the reaction N2H4* → 2 NH2* on Ir(111) precovered with 3.9 NH per nm², 1.03 nm² cell | harmonic transition-state theory on rev-vdW-DF2 (remark: this method missed its lab check on clean surfaces' barriers; the layer has a lower arrangement that the search missed; the search may have missed a lower arrangement of the layer; any barrier to entering the layer is left out) | log10 of the reaction probability per collision from the gas (300 °C, if the layer doesn't block it): 0.0
amorphous 1:2:1 indium-gallium-zinc oxide, O atom (neighbours Ga at 1.88 Å (which has 4 O), Zn at 1.91 Å (3 O), Zn at 1.99 Å (5 O); 3.06 Å from the defect) at an O vacancy (charge +1; the missing O was bonded to 1 In, 1 Ga and 1 Zn; nearest metals In at 1.9 Å, Zn at 2.0 Å, Ga at 2.6 Å, Ga at 3.7 Å and Ga at 3.9 Å) | LAK on r2SCAN geometries (remark: a learned potential made the glass; this form is never the stable one in HSE06) | net s spin on the atom (in its PAW sphere): 0.008 electrons | net p spin on the atom (in its PAW sphere): 0.107 electrons
Pd2Si [P-62m], free-standing 0.19 nm thick (0001) film, 1 atomic layer, both faces Pd/Si-terminated and cut 1.75 Å above the next Pd/Si layer, 300 K, current along [11-20] | PBEsol on rescaled r2SCAN geometries (remark: not checked against measurements) | ballistic conductance per width (Fermi level shifted by -0.2 eV): 2.76 G₀/nm | ballistic conductance per width (Fermi level shifted by -0.1 eV): 2.81 G₀/nm | ballistic conductance per width (Fermi level shifted by +0.1 eV): 3.41 G₀/nm | ballistic conductance per width (Fermi level shifted by +0.2 eV): 3.93 G₀/nm
monoclinic HfO2 [P21/c], Se on O's site, on the O site with 3 Hf neighbours at a mean 2.08 Å, net spin 0 μB at charge 0 and 1 μB at charge -1 | r2SCAN (remark: one charge would lose its carrier to a band; the host also self-traps holes; such values missed their lab check) | emission width at 0 K (hole capture at charge -1): 0.48 eV